First-principles data

PBEsol gives K₃Ni₆Ge₂P₄ (Cm, No. 8) a net magnetic moment μ of 0.00 μ_B/atom. r²SCAN+rVV10 gives BaBiF₆ (R3̄, No. 148) a mean atomic volume of 15.2 Å³/atom. r2SCAN gives GdO(OH) (gadolinium oxyhydroxide) (P4/nmm, No. 129) a density of 7.45 g/cm3, an energy relative to competing phases of 135 meV/atom and a cohesive energy E_c of 5.66 eV atom⁻¹. r2SCAN gives K₂NaAlN₂ (Ibam, No. 72) a formation enthalpy of -0.39 eV atom⁻¹. HSE06 gives BaCaMo₂O₈ (I4̄, No. 82) a formation enthalpy of -2.53 eV atom⁻¹. r2SCAN predicts that Cs₂NiIrO₆ (P3̄m1, No. 164) has a highest magnetic moment on any atom of 1.06 μB, a magnetization of 0.00 T and an energy of the lowest non-ferromagnetic order relative to the ferromagnetic state of -21 meV per magnetic atom. PBE gives TaOs₂Zn (Fm3̄m, No. 225) a mean atomic volume of 15.1 Å³/atom. PBE predicts that Cs₉GdTe₈ (I4̄, No. 82) has a mean atomic volume of 58.5 Å³/atom. r2SCAN predicts that LaGaGe (P2₁3, No. 198) has a formation enthalpy of -0.70 eV atom⁻¹. r²SCAN+rVV10 gives RbLiF2 (I-42d) a net magnetic moment μ of 0.00 μ_B/atom. r2SCAN predicts that Hf₂TiN₄ (R3m, No. 160) has a density of 8.75 g/cm3, an energy relative to competing phases of 74 meV/atom and a cohesive energy E_c of 6.96 eV atom⁻¹. r2SCAN predicts that RbBr3 (I4/mcm) has a mean atomic volume of 37.9 Å³/atom.